Calculated properties

Tm2In (space group P63/mmc) was studied in r²SCAN, where its Tm 5d orbital occupancy per atom equals 2.0, its band center ε_5d − E_F of occupied Tm states equals -1.68 eV, its In 5s orbital occupancy per atom equals 1.1, its band center ε_5s − E_F of occupied In states equals -5.96 eV, its In 5p orbital occupancy per atom equals 2.6 and its band center ε_5p − E_F of occupied In states equals -1.97 eV.
Within r²SCAN, GaP2O6F (space group C2/c) is found to have a CBM effective mass of 0.60 m₀.
Within r²SCAN, K2LiBe2F7 (space group P-42_1m) is found to have a K 3p orbital occupancy per atom of 6.0, a band center ε_3p − E_VBM of occupied K states of -8.88 eV, a F 2p orbital occupancy per atom of 5.7 and a band center ε_2p − E_VBM of occupied F states of -1.21 eV.
Within r²SCAN, VFeCoGe (space group F-43m) is found to have a V 3d orbital occupancy per atom of 3.9, a band center ε_3d − E_F of occupied V states of -2.62 eV, a Fe 3d orbital occupancy per atom of 7.0, a band center ε_3d − E_F of occupied Fe states of -1.95 eV, a Co 3d orbital occupancy per atom of 7.9 and a band center ε_3d − E_F of occupied Co states of -2.36 eV.
C32H18F4 (space group P-1) was studied in r2SCAN+rVV10, where its calculated energy band gap equals 2.0 eV.
nickel tantalate (space group P321) was studied in r2SCAN+U, where its average Ni Bader charge equals 1.37 e, its average Ta Bader charge equals 3.05 e and its average O Bader charge equals -1.25 e.
NdMg12 (space group I4/mmm) was studied in r²SCAN, where its average Nd Bader charge equals 1.11 e and its average Mg Bader charge equals 0.62 e.
Within r2SCAN+rVV10, C14H24Ag2F4O4S4 (space group P-1) is found to have an electron effective mass at 11° from the c axis of 4.1 m₀, an electron effective mass at 13° from the normal to the bc plane of 13 m₀ and an effective mass of electrons (10° from the normal to the a–c plane) of 25 m₀.
Within HSE, K2ReO4 (space group C2/m) is found to have a maximum absolute local magnetic moment on Re (atomic-sphere integration) of 0.30 μB.
Sr4CoRuO8 (space group Cmmm) was studied in r2SCAN+U shifted to the HSE06 gap, where its calculated absorption edge offset above E_g equals 0.26 eV, its direct absorption onset at α = 10 μm⁻¹ equals 3.54 eV, its direct optical absorption coefficient α at λ = 589 nm equals 0.00 per μm and its ideal solar cell efficiency for a 0.5 μm thick absorber with direct absorption only equals 6.2 %.
Within r²SCAN, ZrCuIn (space group F-43m) is found to have a Re(ε) at 633 nm of 11 and an ε_2 at 633 nm of 18.
Within r²SCAN, PdIrVO6 (space group P-31c) is found to have an abs(C_Q) for O of 6.29 MHz and a highest zero-field quadrupole resonance frequency of the O nuclei of 1.68 MHz.
Mg5Au2 (space group C2/c) was studied in r²SCAN, where its intensity reflection coefficient at 450 nm equals 78 %, its intensity reflection coefficient at 550 nm equals 77 %, its intensity reflection coefficient at 633 nm equals 81 % and its intensity reflection coefficient at 650 nm equals 81 %.
Within r2SCAN+rVV10, Ba5Se4S (space group Immm) is found to have a ΔE(VB1–VB2) of 0.00 eV.
Within r2SCAN+rVV10, rhodium(III) iodide (space group C2/m) is found to have an elastic tensor component C44 of 6.5 GPa, an elastic tensor component C55 of 7.6 GPa, an elastic tensor component C66 of 20.6 GPa, an elastic tensor component C15 of -0.3 GPa, an elastic tensor component C25 of -0.9 GPa and an elastic tensor component C35 of -0.5 GPa.
Within r2SCAN shifted to the HSE06 gap, MgZn4O5 (space group P3m1) is found to have an ordinary refractive index at 589 nm of 1.95 and a refractive index along the c axis at 589 nm of 1.94.